| Crystal | Symmetry | Method | Result |
|---|---|---|---|
| Ti2Fe3Ge | P63/mmc | r²SCAN | Ti 3d partial density of states at the Fermi level per eV per Ti atom 0.49; Fe 3d partial density of states at the Fermi level per eV per Fe atom 0.27; Ge 4s partial density of states at the Fermi level per eV per Ge atom 0.014; Ge 4p partial density of states at the Fermi level per eV per Ge atom 0.16 |
| SrY2Au2 | P4/mbm | r²SCAN | Sr 4d partial density of states at the Fermi level per eV per Sr atom 0.85; Y 4d partial density of states at the Fermi level per eV per Y atom 1.32; Au 5d partial density of states at the Fermi level per eV per Au atom 0.068 |
| cubic MgTiPdZn intermetallic | F-43m | r²SCAN | Ti 3d partial density of states at the Fermi level per eV per Ti atom 1.67; Pd 4d partial density of states at the Fermi level per eV per Pd atom 0.19; Zn 3d partial density of states at the Fermi level per eV per Zn atom 0.019 |
| CuZn13 | C2/m | r²SCAN | Cu 3d partial density of states at the Fermi level per eV per Cu atom 0.081; Zn 3d partial density of states at the Fermi level per eV per Zn atom 0.007 |